crystal & symmetry & method & elastic stiffness constant C11 [GPa] & elastic stiffness constant C12 [GPa] & elastic stiffness constant C13 [GPa] & elastic stiffness constant C22 [GPa] & elastic stiffness constant C23 [GPa] & elastic stiffness constant C33 [GPa] \\
\hline
V2Te2O9 & Fdd2 & r2SCAN meta-GGA & 75.6 & 14.9 & 28.1 & 75.8 & 15.3 & 90.0 \\